Computed values

* Au2BiSn in P-6m2, #187, Pb_{Bi}, 1 of 8 replaced: r2SCAN meta-GGA ΔE_sub -0.19 eV
* Sc2HfB6 in P6/mmm, (10-10) surface, 9.4 Å film: HSE06 hybrid DFT theoretical E_g 0.00 eV
* Hf2SSe3 in P3m1, Zr substituting for Hf (next to 6 Se), 1 in 8: r2SCAN meta-GGA (remark: doubtful: it includes the strain energy of another functional's geometry) ΔE_sub -0.03 eV
* Cd4SSe7Zn4 in Pm, #6, Hg_{Cd} (site 4 of 4), 1 of 8 replaced: HSE06 hybrid DFT (remark: doubtful: it includes the strain energy of another functional's geometry) ΔE_sub 0.92 eV